Computed values

rhombohedral Na2AgIn2 (R-3m) by r2SCAN -> incompressibility 33 GPa
zircon-type HfSiO4 by r2SCAN (on a learned potential's structures, which DFT didn't relax again where its forces were small, with any size correction from that potential's own relaxations) (remark: here with no correction for the supercell's size) -> activation energy for oxygen migration by the vacancy mechanism along the most favourable path 1.20 eV
(0001) trigonal Li5Cu2Si2 surface (P-3m1) by r2SCAN (remark: on (0001), O next to Li, H to Cu and Si) -> energy of dissociatively adsorbed H2O with adjacent fragments, using the r²SCAN functional -0.78 eV
(0001) rhombohedral Pt4Ag surface (R-3m), sites: 1 by RPA, on RPBE's structures -> E_ads(H) from the RPA -0.38 eV, E_ads(S) from the RPA -1.95 eV, RPA adsorption energy difference ΔE_H* − ΔE_S* 1.57 eV
rhombohedral SrBiMnFeO6 (R3), element: Mn by PBEsol+U+V (U and V by linear response) -> largest atomic magnetic moment from PBEsol+U+V 3.86 Bohr magnetons
monoclinic Li2PdO3 (C2/m) by r2SCAN -> incompressibility 117 GPa
tetragonal Pd5Ag2Sn (I4/mmm) by r2SCAN -> volume per atom 16.0 Å³ per atom
monoclinic HfZrSeS5 (Pm) by r2SCAN -> crystallographic density Dx 4.78 g/cm^3, energy relative to competing phases 18 meV/atom, cohesive energy Ec 5.04 eV per atom
monoclinic Y8MoSi7O28 (Cm) by r2SCAN0 -> crystallographic density Dx 4.17 g/cm^3, energy relative to competing phases 28 meV/atom
SrLaGa4 (P6/mmm) by r2SCAN -> E_form -0.72 eV per atom
3C-GeC by r2SCAN -> volume per atom 11.9 Å³ per atom
triclinic ordered Zr0.75Ti0.25O2 (P1) by G0W0 from r2SCAN -> computed G0W0 band gap 5.30 eV
(001) triclinic NaSb5O8 surface (P-1) by r2SCAN (remark: on (001), nearest to O and Sb) -> ΔE‡_diss from H2(g) (r²SCAN) 0.753 eV, transition-state energy ETS for dissociative adsorption of H2 (r²SCAN) 0.75 eV
(20-21) hexagonal SrCo2Al9 surface (P6/mmm), NM calculation by r2SCAN -> surface energy σ 1.41 J m-2
(001) orthorhombic Nb15CoB16 surface (Cmm2) by r2SCAN -> surface energy σ 3.01 J m-2
trigonal Cd4BeTe5 (P3m1) by the study of doping limits (r2SCAN+rVV10, against HSE06's band edges) -> n-type doping limit (E_CBM − EF) 0.63 eV
CaBe2N2 (I4/mcm), ion: Li, by: interstitial, directions: 1 by a search for hops corrected in HSE06 (with a learned potential, which alone relaxed some or all structures) -> lowest barrier to long-range interstitial Li migration with the HSE06 hybrid functional 1.417 eV
(111) tetragonal ZrRh2Cu surface (P4/mmm) by r2SCAN -> WF 4.56 eV
TlAgO2 (R-3m), (01-12) surface by r2SCAN+rVV10 -> WF 5.58 eV
(010) orthorhombic Hf3BN2 surface (Immm) by the study of adsorption in HSE06 (starting from r2SCAN's structures) -> Ead of H using HSE06 -0.537 eV
Sc5S6 (C2/m) by r2SCAN+rVV10 -> incompressibility 89 GPa
orthorhombic Sc2SiAs (Cmcm) by r2SCAN -> volume per atom 19.4 Å³ per atom
monoclinic SnNbO4 (C2/c) by r2SCAN -> crystallographic density Dx 5.97 g/cm^3, energy relative to competing phases 66 meV/atom, cohesive energy Ec 5.85 eV per atom
monoclinic Li2FeTiO4 (Cm) by r2SCAN+U -> free energy of adsorption ΔG_ads of OH 0.34 eV, OER overpotential 0.62 V, free energy change from *OH to *O 1.85 eV